Cu9Fe3Mg8O27Sb4 (P321, No. 150) / r2SCAN+U (remark: the magnetic order is undecided) / maximum atomic magnetic moment μ_max: 3.76 μB / saturation magnetic polarisation Js: 0.10 T / energy of the lowest non-ferromagnetic order relative to the ferromagnetic state: -299 meV per magnetic atom
BiFe2LaO6 (Pmn21, No. 31) / DFT-r2SCAN / maximum atomic magnetic moment μ_max: 3.73 μB / saturation magnetic polarisation Js: 0.00 T / energy of the lowest non-ferromagnetic order relative to the ferromagnetic state: -312 meV per magnetic atom
Ca4Nd4Cu3Al2O16 (I4/mmm) / DFT-r2SCAN (remark: 4f moments left out) / maximum atomic magnetic moment μ_max: 0.49 μB / saturation magnetic polarisation Js: 0.00 T / energy of the lowest non-ferromagnetic order relative to the ferromagnetic state: -63 meV per magnetic atom
GeOS4V3 (P2/m, No. 10) / r2SCAN+rVV10 (remark: the magnetic order is undecided) / maximum atomic magnetic moment μ_max: 2.09 μB / saturation magnetic polarisation Js: 0.24 T / magnitude of the spin polarisation P at the Fermi energy: 47 % / energy of the lowest non-ferromagnetic order relative to the ferromagnetic state: -35 meV per magnetic atom
AuC4Rh5 (P3, No. 143) / DFT-r2SCAN (remark: the magnetic order is undecided) / maximum atomic magnetic moment μ_max: 0.85 μB / saturation magnetic polarisation Js: 0.04 T / magnitude of the spin polarisation P at the Fermi energy: 0.00 %
CoRhSr2 (R3m, No. 160) / DFT-r2SCAN / maximum atomic magnetic moment μ_max: 1.89 μB / saturation magnetic polarisation Js: 0.00 T / magnitude of the spin polarisation P at the Fermi energy: 0.00 % / energy of the lowest non-ferromagnetic order relative to the ferromagnetic state: -11 meV per magnetic atom
Li3Mn8O16 (Pm, No. 6) / r2SCAN+U / maximum atomic magnetic moment μ_max: 3.86 μB / saturation magnetic polarisation Js: 0.96 T / energy of the lowest non-ferromagnetic order relative to the ferromagnetic state: -4 meV per magnetic atom
Co2Fe6O20P3V (Pm, No. 6) / r2SCAN+U / maximum atomic magnetic moment μ_max: 3.90 μB / saturation magnetic polarisation Js: 0.06 T / energy of the lowest non-ferromagnetic order relative to the ferromagnetic state: -76 meV per magnetic atom
Fe4KSb12 skutterudite / DFT-r2SCAN / maximum atomic magnetic moment μ_max: 1.68 μB / saturation magnetic polarisation Js: 0.00 T / magnitude of the spin polarisation P at the Fermi energy: 0.00 % / energy of the lowest non-ferromagnetic order relative to the ferromagnetic state: -53 meV per magnetic atom
La2CoSb3 (P4mm) / r2SCAN+rVV10 (remark: the magnetic order is undecided) / maximum atomic magnetic moment μ_max: 1.46 μB / saturation magnetic polarisation Js: 0.10 T / magnitude of the spin polarisation P at the Fermi energy: 22 % / energy of the lowest non-ferromagnetic order relative to the ferromagnetic state: 0.0 meV per magnetic atom
FeGe3Mn3 (P-1, No. 2) / DFT-r2SCAN (remark: the magnetic order is undecided) / maximum atomic magnetic moment μ_max: 3.36 μB / saturation magnetic polarisation Js: 0.00 T / magnitude of the spin polarisation P at the Fermi energy: 0.00 % / energy of the lowest non-ferromagnetic order relative to the ferromagnetic state: 0.0 meV per magnetic atom
B2RhSc3 (Pmmm, No. 47) / DFT-r2SCAN (remark: the magnetic order is undecided) / maximum atomic magnetic moment μ_max: 0.73 μB / saturation magnetic polarisation Js: 0.00 T / magnitude of the spin polarisation P at the Fermi energy: 0.00 % / energy of the lowest non-ferromagnetic order relative to the ferromagnetic state: -1 meV per magnetic atom
NbMoO2 (Pm) / DFT-r2SCAN (remark: the magnetic order is undecided) / maximum atomic magnetic moment μ_max: 0.46 μB / saturation magnetic polarisation Js: 0.06 T / magnitude of the spin polarisation P at the Fermi energy: 9 % / energy of the lowest non-ferromagnetic order relative to the ferromagnetic state: 0.0 meV per magnetic atom
NiSb5V3 (P-1, No. 2) / r2SCAN+rVV10 / maximum atomic magnetic moment μ_max: 2.10 μB / saturation magnetic polarisation Js: 0.00 T / magnitude of the spin polarisation P at the Fermi energy: 0.00 %
Cr2GeZn (Fm-3m, No. 225) / DFT-r2SCAN / maximum atomic magnetic moment μ_max: 3.42 μB / saturation magnetic polarisation Js: 0.00 T / magnitude of the spin polarisation P at the Fermi energy: 0.00 % / energy of the lowest non-ferromagnetic order relative to the ferromagnetic state: -238 meV per magnetic atom
TiVO3 (R3c) / r2SCAN+U / maximum atomic magnetic moment μ_max: 1.96 μB / saturation magnetic polarisation Js: 0.00 T / energy of the lowest non-ferromagnetic order relative to the ferromagnetic state: -58 meV per magnetic atom